Computed values

YCoAl5 (P4/mmm), +1% uniaxial strain along [100] by PBEsol+DMFT => max. long-lived d moment (PM state) 0.065 μB, max. instantaneous d moment 1.320 μB, quasiparticle mass enhancement factor m*/m_b 1.089
Hf3Zr (Pmm2), on the lattice of Sc3Zr by HISS+SOC => calculated band gap 0.00 eV
K₂SiGeH₆ (Pm, no. 6) by GGA-PBEsol => calculated band gap 2.07 eV
GeSi₂ (I4₁/amd, no. 141), at 1 GPa by GGA-PBEsol (remark: doubtful: two programs disagree under PBEsol) => phonon thermal conductivity along the c-axis at 300 K 45.32 W/mK
CsGaSe₂ (C2/c, no. 15) by r²SCAN+D3(BJ) => orientationally averaged effective hole mass (harmonic average) 1.542 m₀
AlSiCN (P3m1, no. 156), +1.5% biaxial strain in the (11-20) plane by r²SCAN => mean atomic volume 10.6 Å³ per atom
Mg2Hg2SeTe3 (P-4m2) by PET-OMat-S (machine-learned potential) => elastic stiffness constant C44 15.35 GPa, Poisson's ratio ν_H in the Hill approximation 0.357, longitudinal sound velocity v_l (polycrystalline) 3.005 km/s, transverse acoustic velocity v_T in polycrystalline form 1.418 km/s, Debye temperature from elastic constants 146.5 K
LiKO (R3m) by TASK => calculated minimum direct band gap 4.887 eV